FeNi6Pt2 (C2/m)
functional: DFT (r2SCAN)
mean atomic volume: 11.9 Å³/atom

La$_2$MgAg$_4$Al$_3$ (P$\bar{4}$m2, tetragonal)
functional: DFT (r2SCAN)
mean atomic volume: 22.0 Å³/atom